Computed values

cubic LAO, -1.5% uniaxial strain along [110] | DFT-PBE | E_strain: 2.765 meV atom⁻¹ | applied uniaxial stress (σ > 0 for tension): -5.145 GPa
TaScSr₂O₆ (#15), +1.5% biaxial strain in the (001) plane | r2SCAN+D3(BJ) | E_strain: 5.581 meV atom⁻¹ | average in-plane normal stress (+ tensile, − compressive): 4.819 GPa